With r2SCAN, we obtain for strontium iridium oxide (Sr2Ir3O8) (space group C2/m) a bulk over shear modulus of 3.17, a longitudinal sound speed of 4.79 km/s, a transverse sound speed of 2.26 km/s, a mean sound speed of 2.54 km/s, a Debye temperature of 314 K and a minimum lattice thermal conductivity of 0.89 W/(m K). Calculations on the Tm-Ni-Cd compound TmNi4Cd (space group F-43m) with r2SCAN (remark: metallic, and in good metals electrons carry most of the heat) yield a bulk over shear modulus of 2.14, a longitudinal sound speed of 4.88 km/s, a transverse sound speed of 2.62 km/s, a mean sound speed of 2.92 km/s, a Debye temperature of 363 K and a minimum lattice thermal conductivity of 0.98 W/(m K). With r2SCAN, we obtain for Hf3Rh4Al8 (space group Fm-3m) (remark: metallic, and in good metals electrons carry most of the heat) a bulk over shear modulus of 1.66, a longitudinal sound speed of 5.99 km/s, a transverse sound speed of 3.46 km/s, a mean sound speed of 3.84 km/s, a Debye temperature of 458 K and a minimum lattice thermal conductivity of 1.2 W/(m K). Calculations on Lu3Cu4Si4 (space group Immm) with r2SCAN (remark: metallic, and in good metals electrons carry most of the heat) yield a bulk over shear modulus of 1.36, a longitudinal sound speed of 5.33 km/s, a transverse sound speed of 3.24 km/s, a mean sound speed of 3.58 km/s, a Debye temperature of 425 K and a minimum lattice thermal conductivity of 1.0 W/(m K). With r2SCAN, we obtain for the Sr-Mg-Ag compound Sr4Mg3Ag (space group P4/mmm) (remark: metallic, and in good metals electrons carry most of the heat) a bulk over shear modulus of 1.93, a longitudinal sound speed of 3.48 km/s, a transverse sound speed of 1.93 km/s, a mean sound speed of 2.14 km/s, a Debye temperature of 195 K and a minimum lattice thermal conductivity of 0.38 W/(m K). With r2SCAN, we obtain for the Ti-Co-Pd-Al compound TiCoPdAl (space group F-43m) (remark: metallic, and in good metals electrons carry most of the heat) a bulk over shear modulus of 2.08, a longitudinal sound speed of 6.20 km/s, a transverse sound speed of 3.36 km/s, a mean sound speed of 3.75 km/s, a Debye temperature of 464 K and a minimum lattice thermal conductivity of 1.2 W/(m K). Calculations on Hg2CdTe3 (space group Cc) with r2SCAN+rVV10 yield a bulk over shear modulus of 3.23, a longitudinal sound speed of 2.91 km/s, a transverse sound speed of 1.36 km/s, a mean sound speed of 1.53 km/s, a Debye temperature of 140 K and a minimum lattice thermal conductivity of 0.29 W/(m K). With r2SCAN, we obtain for the Sc-Au-Al-Sn compound Sc3AuAl3Sn2 (space group P-62m) (remark: metallic, and in good metals electrons carry most of the heat) a bulk over shear modulus of 2.23, a longitudinal sound speed of 4.85 km/s, a transverse sound speed of 2.57 km/s, a mean sound speed of 2.87 km/s, a Debye temperature of 315 K and a minimum lattice thermal conductivity of 0.75 W/(m K). Calculations on the Fe-Au-Zn compound FeAuZn6 (space group P4/mmm) with r2SCAN (remark: metallic, and in good metals electrons carry most of the heat) yield a bulk over shear modulus of 3.36, a longitudinal sound speed of 4.12 km/s, a transverse sound speed of 1.90 km/s, a mean sound speed of 2.14 km/s, a Debye temperature of 265 K and a minimum lattice thermal conductivity of 0.76 W/(m K). With r2SCAN, we obtain for the Ba-Co-Al compound BaCoAl4 (space group Pmma) (remark: metallic, and in good metals electrons carry most of the heat) a bulk over shear modulus of 1.36, a longitudinal sound speed of 5.30 km/s, a transverse sound speed of 3.23 km/s, a mean sound speed of 3.57 km/s, a Debye temperature of 388 K and a minimum lattice thermal conductivity of 0.87 W/(m K). With r2SCAN, we obtain for thulium nickel silicide (Tm2Ni3Si5) (space group Ibam) (remark: metallic, and in good metals electrons carry most of the heat) a bulk over shear modulus of 1.82, a longitudinal sound speed of 5.87 km/s, a transverse sound speed of 3.30 km/s, a mean sound speed of 3.68 km/s, a Debye temperature of 449 K and a minimum lattice thermal conductivity of 1.2 W/(m K). With r2SCAN, we obtain for the Pd-Au-Ga compound PdAuGa (space group P-62m) (remark: metallic, and in good metals electrons carry most of the heat) a bulk over shear modulus of 3.81, a longitudinal sound speed of 3.90 km/s, a transverse sound speed of 1.72 km/s, a mean sound speed of 1.94 km/s, a Debye temperature of 231 K and a minimum lattice thermal conductivity of 0.65 W/(m K). With r2SCAN, we obtain for cobalt nickel arsenide (Co3NiAs4) (space group Pm) (remark: metallic, and in good metals electrons carry most of the heat) a bulk over shear modulus of 1.98, a longitudinal sound speed of 5.55 km/s, a transverse sound speed of 3.05 km/s, a mean sound speed of 3.40 km/s, a Debye temperature of 425 K and a minimum lattice thermal conductivity of 1.1 W/(m K). Calculations on calcium platinum aluminum silicide (Ca2Pt3AlSi4) (space group P-4m2) with r2SCAN (remark: metallic, and in good metals electrons carry most of the heat) yield a bulk over shear modulus of 2.87, a longitudinal sound speed of 4.93 km/s, a transverse sound speed of 2.40 km/s, a mean sound speed of 2.70 km/s, a Debye temperature of 310 K and a minimum lattice thermal conductivity of 0.80 W/(m K). Calculations on BaSr2Mn2Si4O14 (space group C2) with r2SCAN+U yield a bulk over shear modulus of 2.32, a longitudinal sound speed of 6.27 km/s, a transverse sound speed of 3.28 km/s, a mean sound speed of 3.67 km/s, a Debye temperature of 467 K and a minimum lattice thermal conductivity of 1.3 W/(m K). Calculations on Hf3Co2Au3 (space group P-62m) with r2SCAN (remark: metallic, and in good metals electrons carry most of the heat) yield a bulk over shear modulus of 2.20, a longitudinal sound speed of 4.11 km/s, a transverse sound speed of 2.18 km/s, a mean sound speed of 2.44 km/s, a Debye temperature of 283 K and a minimum lattice thermal conductivity of 0.72 W/(m K). With r2SCAN, we obtain for Eu2O2Te (space group I4/mmm) (remark: metallic, and in good metals electrons carry most of the heat) a bulk over shear modulus of 2.37, a longitudinal sound speed of 3.41 km/s, a transverse sound speed of 1.77 km/s, a mean sound speed of 1.98 km/s, a Debye temperature of 213 K and a minimum lattice thermal conductivity of 0.51 W/(m K). Calculations on scandium indium sulfide (ScInS2) (space group P63/mmc) with r2SCAN yield a bulk over shear modulus of 1.71, a longitudinal sound speed of 4.74 km/s, a transverse sound speed of 2.72 km/s, a mean sound speed of 3.02 km/s, a Debye temperature of 318 K and a minimum lattice thermal conductivity of 0.71 W/(m K). With r2SCAN+U, we obtain for MnAs2O6 (space group P-31m) a bulk over shear modulus of 2.02, a longitudinal sound speed of 6.94 km/s, a transverse sound speed of 3.79 km/s, a mean sound speed of 4.23 km/s, a Debye temperature of 575 K and a minimum lattice thermal conductivity of 1.7 W/(m K). Calculations on cobalt gallium selenide (CoGa2Se4) (space group I-4) with r2SCAN yield a bulk over shear modulus of 1.65, a longitudinal sound speed of 3.94 km/s, a transverse sound speed of 2.28 km/s, a mean sound speed of 2.53 km/s, a Debye temperature of 262 K and a minimum lattice thermal conductivity of 0.57 W/(m K). Calculations on YAsP4 (space group P21/m) with r2SCAN yield a bulk over shear modulus of 1.57, a longitudinal sound speed of 5.84 km/s, a transverse sound speed of 3.43 km/s, a mean sound speed of 3.80 km/s, a Debye temperature of 410 K and a minimum lattice thermal conductivity of 0.93 W/(m K). Calculations on SrGeTeO6 (space group P312) with r2SCAN yield a bulk over shear modulus of 1.99, a longitudinal sound speed of 5.97 km/s, a transverse sound speed of 3.27 km/s, a mean sound speed of 3.65 km/s, a Debye temperature of 456 K and a minimum lattice thermal conductivity of 1.2 W/(m K). Calculations on tin(IV) fluoride (SnF4) (space group I41/a) with r2SCAN yield a bulk over shear modulus of 2.45, a longitudinal sound speed of 4.40 km/s, a transverse sound speed of 2.26 km/s, a mean sound speed of 2.53 km/s, a Debye temperature of 331 K and a minimum lattice thermal conductivity of 0.96 W/(m K). Calculations on CaCd2P2 (space group P-3m1) with r2SCAN yield a bulk over shear modulus of 1.64, a longitudinal sound speed of 4.83 km/s, a transverse sound speed of 2.80 km/s, a mean sound speed of 3.11 km/s, a Debye temperature of 328 K and a minimum lattice thermal conductivity of 0.73 W/(m K).